Simulation summary

bond-breaking step that turns adsorbed CH3NC(CH3)NCH into adsorbed CH3NC(CH3)NC plus hydrogen adatom on Al/Rh-terminated RhAl(110) by harmonic transition-state theory on RPBE//rev-vdW-DF2 -> log10 of the forward rate constant in s⁻¹ (200 °C) 6.6, log10 of the forward rate constant in s⁻¹ (300 °C) 7.8, log10 of the forward rate constant in s⁻¹ (400 °C) 8.6, log10 of the backward rate constant in s⁻¹ (300 °C, per site at unit coverages) 4.0